First-principles data

Crystal & Case & Functional & Result \\
\hline
gaseous HfCp2(OH) & name: bis(cyclopentadienyl)(hydroxo)hafnium & ωB97X-D3(BJ) & highest Hirshfeld spin population on one cyclopentadienyl ligand 0.13; Hirshfeld spin population on the hydroxo ligand 0.01 \\
gaseous HfCp2(OMe)2⁺ & doublet, cation of: bis(cyclopentadienyl)dimethoxohafnium & ωB97X-D3(BJ) & highest Hirshfeld spin population on one cyclopentadienyl ligand 0.74; Hirshfeld spin population on each methoxo ligand 0.03 \\